Calculated properties

DFT-r2SCAN run on BCo6PbSn [F-43m] finished: density of states within about 0.4 eV of the Fermi energy = 0.767 states/eV per atom, spin polarisation of the electronic states near the Fermi level = -58.29 %, largest on-site spin moment = 1.616 Bohr magnetons, ΔE_mix vs. Fm-3m Co6BSn2 and Fm-3m Co6BPb2 = 13.33 meV atom⁻¹
DFT-r2SCAN run on SrY4Se5 [R-3m], neutral Y vacancy (site 1 of 2), 30-atom cell finished: density of states within about 0.4 eV of the Fermi energy = 0.340 states/eV per atom
DFT-PBEsol run on ZrRu2Sn [Fm-3m], Si substituting for Sn, 1 in 8 finished: density of states within about 0.4 eV of the Fermi energy = 0.208 states/eV per atom
WC run on AlCo2Si2 [P-3m1], point defect Be_{Si}, doped with 25% beryllium finished: density of states within about 0.4 eV of the Fermi energy = 0.594 states/eV per atom
DFT-r2SCAN run on Ca3In3Pt2 [P31m] finished: density of states within about 0.4 eV of the Fermi energy = 0.520 states/eV per atom
DFT-r2SCAN run on Nb2Pd [P4/nmm], vanadium replacing Nb (next to 13 Nb and 1 Pd), substituted fraction x = 1/16 finished: density of states within about 0.4 eV of the Fermi energy = 0.796 states/eV per atom
DFT-PBEsol run on O6RuScSr2 [R-3], point defect N_{O}, substituted fraction x = 1/18 (remark: not the ground state; doubtful: the moment doesn't fit the electron count, so bands are partly filled on this k-mesh) finished: density of states within about 0.4 eV of the Fermi energy = 0.284 states/eV per atom, spin polarisation of the electronic states near the Fermi level = 1.08 %, total spin magnetic moment of the cell = 4.981 Bohr magnetons, largest on-site spin moment = 1.536 Bohr magnetons
DFT-HSE06 run on Hf3MoC2Si2 [P3m1], neutral Mo-on-Hf antisite (site 3 of 3), 32-atom cell finished: density of states within about 0.4 eV of the Fermi energy = 0.278 states/eV per atom
DFT-PBEsol run on AuCu2Zn [Pmm2], Ag substituting for Zn, 1 in 8 finished: density of states within about 0.4 eV of the Fermi energy = 0.290 states/eV per atom
LAK run on Al2GaP3 [C2/m] finished: density of states within about 0.4 eV of the Fermi energy = 0.338 states/eV per atom
DFT-r2SCAN run on ordered Hf1.5Zr1.5O [P1] finished: density of states within about 0.4 eV of the Fermi energy = 0.456 states/eV per atom, ΔE_mix vs. R-3c Zr3O and R-3c Hf3O = 3.139 meV atom⁻¹
optB88-vdW run on Ga2Ir4MgSc [P4/mmm], neutral point defect Ga_{Mg}, 32-atom supercell finished: density of states within about 0.4 eV of the Fermi energy = 0.172 states/eV per atom
DFT-HSE06 run on As3TeY4 [Pmmm] finished: density of states within about 0.4 eV of the Fermi energy = 0.212 states/eV per atom
BEEF-vdW run on Al3NiPt [P3m1], point defect Co_{Pt} (site 2 of 3), substituted fraction x = 1/12 finished: density of states within about 0.4 eV of the Fermi energy = 0.260 states/eV per atom
DFT-r2SCAN run on FeAl2B2 [P4/mbm], Ge substituting for Al, 1 in 16 finished: density of states within about 0.4 eV of the Fermi energy = 0.308 states/eV per atom, spin polarisation of the electronic states near the Fermi level = -0.33 %, total spin magnetic moment of the cell = 3.821 Bohr magnetons, largest on-site spin moment = 0.628 Bohr magnetons
DFT-r2SCAN run on La2Ir3ZnGe4 [C222], neutral La vacancy, 30-atom cell finished: density of states within about 0.4 eV of the Fermi energy = 0.497 states/eV per atom
r2SCAN+SOC run on AsB2Nb5 [Fmmm], neutral point defect B_{i}, 32-atom supercell finished: density of states within about 0.4 eV of the Fermi energy = 0.325 states/eV per atom
DFT-HSE06 run on MoN [P63/mmc] finished: density of states within about 0.4 eV of the Fermi energy = 0.310 states/eV per atom
DFT-PBEsol run on ZrIn2Ga [I4/mmm], neutral Zr vacancy, 36-atom cell finished: density of states within about 0.4 eV of the Fermi energy = 0.366 states/eV per atom
r2SCAN+SOC run on AsC2Hf4Sb [P-6m2], point defect Zr_{Hf} (site 1 of 2), substituted fraction x = 1/16 finished: density of states within about 0.4 eV of the Fermi energy = 0.420 states/eV per atom
OFR2 run on Al6Ir3Rh [P3m1] finished: density of states within about 0.4 eV of the Fermi energy = 0.472 states/eV per atom
SOGGA run on C3Ga2Ti5 [R-3m] finished: density of states within about 0.4 eV of the Fermi energy = 0.344 states/eV per atom
DFT-HSE06 run on Nb4NiPt [P4mm] finished: density of states within about 0.4 eV of the Fermi energy = 0.669 states/eV per atom, ΔE_mix vs. P4/nmm Nb2Pt and P4/nmm Nb2Ni = -9.868 meV atom⁻¹
DFT-PBEsol run on TiCr2 [Fd-3m], V substituting for Cr, 1 in 16 finished: density of states within about 0.4 eV of the Fermi energy = 0.689 states/eV per atom
optB86b-vdW run on rock salt CTi [Fm-3m], point defect Lu_{Ti}, substituted fraction x = 1/16 finished: density of states within about 0.4 eV of the Fermi energy = 0.168 states/eV per atom
DFT-HSE06 run on YbOs2 [P63/mmc], neutral Os vacancy (12-fold site), 36-atom cell finished: density of states within about 0.4 eV of the Fermi energy = 0.881 states/eV per atom
DFT-PBEsol run on HfNbNiSi2 [C2/m], neutral point defect Hf_{i}, 30-atom supercell finished: density of states within about 0.4 eV of the Fermi energy = 0.454 states/eV per atom
DFT-PBEsol run on CrFeV6 [P4/mmm] finished: density of states within about 0.4 eV of the Fermi energy = 1.065 states/eV per atom
r2SCAN+rVV10 run on Mo2Te8VW [Pmm2], neutral vanadium antisite on the Te site (site 2 of 4), 24-atom supercell finished: density of states within about 0.4 eV of the Fermi energy = 0.320 states/eV per atom, spin polarisation of the electronic states near the Fermi level = -11.16 %, total spin magnetic moment of the cell = 2.542 Bohr magnetons, largest on-site spin moment = 1.734 Bohr magnetons
optB86b-vdW run on Cr3Si-type Nb3Rh finished: density of states within about 0.4 eV of the Fermi energy = 0.939 states/eV per atom
MS2 run on Si5C [P-3m1], neutral Si vacancy (site 2 of 5), 36-atom cell finished: density of states within about 0.4 eV of the Fermi energy = 0.139 states/eV per atom
DFT-PBEsol run on AlFe2Zn [I4/mmm] finished: density of states within about 0.4 eV of the Fermi energy = 0.757 states/eV per atom, spin polarisation of the electronic states near the Fermi level = -58.12 %, largest on-site spin moment = 2.097 Bohr magnetons